MgVI3Br in C2/m
functional: vdW-DF-cx
remark: doubtful: it includes the strain energy of another functional's geometry
energy of mixing from MgVI4 and MgVBr4 in the P2/m structure: 6.394 meV/atom